First-principles data

Compound, Case, Method, Remark, Result
a-InZnO (In:Zn = 1:3), "O atom (bonded to 2 In and 2 Zn; 2.61 Å from the defect) at interstitial H (charge -1; as a hydroxyl; nearest metals Zn at 2.4 Å, Zn at 2.7 Å, Zn at 2.7 Å, In at 2.8 Å and In at 2.9 Å)", HSE06 on r²SCAN geometries, "such values missed their lab check; a learned potential made the glass; it may ionize in a larger cell; metals trap two of the electrons, and in HSE06 such forms are almost never as stable as charge +1; includes a lasting rearrangement of the glass", ¹⁷O quadrupolar coupling constant C_Q 2.84 MHz
a-GaZnO (Ga:Zn = 5:1), "O atom (bonded to 3 Ga; 3.75 Å from the defect) at an O vacancy with one H 2.2 Å away (charge -1; as H on metal; the missing O was bonded to 2 Ga and 1 Zn; the metals nearest to the vacant site are Ga at 1.6 Å, Ga at 1.7 Å, Zn at 2.4 Å, Ga at 3.0 Å and Ga at 3.1 Å)", DFT (r2SCAN), such values missed their lab check; a learned potential made the glass; metals trap two of the electrons, ¹⁷O quadrupolar coupling constant C_Q 5.35 MHz; ηQ 0.27
"In-Ga-Zn oxide (amorphous, 1:3:2 metal atomic ratio)", "O atom (bonded to 1 In, 1 Ga and 1 Zn at 1.87 to 2.03 Å), pristine structure from quench run 6", HSE06 on r²SCAN geometries, such values missed their lab check; a learned potential made the glass, ¹⁷O quadrupolar coupling constant C_Q 5.83 MHz
"In-Ga-Zn oxide (amorphous, 1:3:6 metal atomic ratio)", "O atom (bonded to 2 Ga and 1 Zn; 3.23 Å from the defect) at an O vacancy (charge +2; the missing O was bonded to 2 Ga and 2 Zn; nearest metals Zn at 2.1 Å, Ga at 2.5 Å, Zn at 2.5 Å, Ga at 3.3 Å and Ga at 3.3 Å)", HSE06 on r²SCAN geometries, such values missed their lab check; a learned potential made the glass; includes a lasting rearrangement of the glass, ¹⁷O quadrupolar coupling constant C_Q 6.08 MHz
"In-Ga-Zn oxide (amorphous, 2:3:1 metal atomic ratio)", "O atom (neighbours Ga at 1.93 Å (which has 5 O), In at 2.05 Å (5 O), In at 2.15 Å (5 O); 2.51 Å from the defect) at an O vacancy with one H 2.5 Å away (charge -1; as H on metal; the missing O was bonded to 2 In, 1 Ga and 1 Zn; the metals nearest to the vacant site are In at 1.6 Å, Ga at 1.7 Å, Zn at 2.3 Å, In at 2.6 Å and In at 3.5 Å)", LAK on r²SCAN geometries, "such values missed their lab check; a learned potential made the glass; metals trap two of the electrons, and in HSE06 such forms are almost never as stable as charge +1", ¹⁷O quadrupolar coupling constant C_Q 5.14 MHz; ηQ 0.21
Ga2O3 in the amorphous state, "O atom (bonded to 3 Ga at 1.84 to 1.96 Å), pristine structure from quench run 8", DFT (r2SCAN), such values missed their lab check; a learned potential made the glass, ¹⁷O quadrupolar coupling constant C_Q 3.03 MHz; ηQ 0.45
"In-Ga-Zn oxide (amorphous, 2:1:1 metal atomic ratio)", "O atom (bonded to 1 Ga and 3 Zn; 2.64 Å from the defect) at an O vacancy with one H 2.1 Å away (charge -1; as H on metal; the missing O was bonded to 2 Ga and 1 Zn; the metals nearest to the vacant site are Ga at 1.6 Å, Zn at 1.9 Å, Ga at 1.9 Å, Ga at 2.7 Å and Zn at 3.4 Å)", DFT (r2SCAN), "such values missed their lab check; a learned potential made the glass; it may ionize in a larger cell; metals trap two of the electrons, and in HSE06 such forms are almost never as stable as charge +1", ¹⁷O quadrupolar coupling constant C_Q -2.50 MHz; ηQ 0.71
amorphous In-Ga-Zn oxide (In:Ga:Zn = 1:4:1), "O atom (bonded to 2 In and 2 Zn at 2.01 to 2.20 Å), defect-free, quenched sample 8", DFT (r2SCAN), such values missed their lab check; a learned potential made the glass, ¹⁷O quadrupolar coupling constant C_Q 2.08 MHz; ηQ 0.35
"In-Ga-Zn oxide (amorphous, 3:2:1 metal atomic ratio)", "O atom (bonded to 2 In and 1 Ga; 3.30 Å from the defect) at an O vacancy with one H 2.9 Å away (charge -1; as H on metal; the missing O was bonded to 1 In, 1 Ga and 2 Zn; the metals nearest to the vacant site are Ga at 1.7 Å, In at 1.9 Å, Zn at 2.2 Å, Zn at 2.3 Å and In at 3.6 Å)", LAK on r²SCAN geometries, "such values missed their lab check; a learned potential made the glass; it may ionize in a larger cell; metals trap two of the electrons, and in HSE06 such forms are almost never as stable as charge +1", ¹⁷O quadrupolar coupling constant C_Q 3.72 MHz
"In-Ga-Zn oxide (amorphous, 3:1:1 metal atomic ratio)", "O atom (bonded to 3 In and 1 Zn; 3.89 Å from the defect) at interstitial H (charge -1; as a hydroxyl; nearest metals In at 2.4 Å, In at 2.7 Å, In at 2.7 Å, In at 3.0 Å and Ga at 3.2 Å)", DFT (r2SCAN), "such values missed their lab check; a learned potential made the glass; the structure isn't a minimum in HSE06; it may ionize in a larger cell; metals trap two of the electrons, and in HSE06 such forms are almost never as stable as charge +1", ¹⁷O quadrupolar coupling constant C_Q 4.48 MHz; ηQ 0.15
"In-Ga-Zn oxide (amorphous, 3:1:2 metal atomic ratio)", "O atom (bonded to 3 In and 1 Zn; 3.31 Å from the defect) at an O vacancy with one H 2.3 Å away (charge -1; as H on metal; the missing O was bonded to 3 In and 1 Ga; the metals nearest to the vacant site are Ga at 1.8 Å, In at 2.1 Å, In at 2.3 Å, In at 2.7 Å and Zn at 3.0 Å)", LAK on r²SCAN geometries, "such values missed their lab check; a learned potential made the glass; the structure isn't a minimum in HSE06; it may ionize in a larger cell; metals trap two of the electrons, and in HSE06 such forms are almost never as stable as charge +1", ¹⁷O quadrupolar coupling constant C_Q 2.68 MHz
a-InGaO (In:Ga = 1:2), "O atom (bonded to 1 In and 2 Ga at 1.89 to 2.11 Å) (the lower in coupling of 2 such), pristine structure from quench run 5", HSE06 on r²SCAN geometries, such values missed their lab check; a learned potential made the glass, ¹⁷O quadrupolar coupling constant C_Q 3.72 MHz